{"formula": "Ta3Ga2Si4", "sg": "Fddd", "case": "(331) face", "xc": "DFT (r2SCAN)", "work function [eV]": 4.44}
{"formula": "FeCoAl2", "sg": "I4/mmm", "case": "(213) face", "xc": "DFT (r2SCAN)", "work function [eV]": 4.51}
{"formula": "Y2Ir2O7 (yttrium iridate)", "sg": "Fd-3m", "case": "(110) face", "xc": "DFT (r2SCAN)", "work function [eV]": 4.47}
{"formula": "CaMg2Pt", "sg": "Pnma", "case": "(001) face", "xc": "DFT (r2SCAN)", "work function [eV]": 3.25}
{"formula": "LiNiGe", "sg": "P63/mmc", "case": "(11-24) surface, no spin", "xc": "DFT (r2SCAN)", "work function [eV]": 3.85}
{"formula": "Ho2ScHfRe4Os4", "sg": "P3m1", "case": "(11-20) face", "xc": "DFT (r2SCAN)", "work function [eV]": 4.10}
{"formula": "V2W", "sg": "I4/mmm", "case": "(101) face", "xc": "DFT (r2SCAN)", "work function [eV]": 3.92}
{"formula": "Cu3Ti4Te8", "sg": "P-3m1", "case": "(0001) face", "xc": "DFT (r2SCAN)", "work function [eV]": 4.22}
{"formula": "Y2Pd", "sg": "I4/mcm", "case": "(101) surface", "xc": "DFT (r2SCAN)", "work function [eV]": 3.04}
{"formula": "NiSi3", "sg": "P21/m", "case": "(11-3) face, without spin polarization", "xc": "r2SCAN+rVV10", "work function [eV]": 4.80}
{"formula": "Ti3Au3C2", "sg": "R-3m", "case": "(0001) face", "xc": "DFT (r2SCAN)", "work function [eV]": 3.63}
{"formula": "Sc2WOs3", "sg": "P-3m1", "case": "(01-12) surface", "xc": "DFT (r2SCAN)", "work function [eV]": 4.44}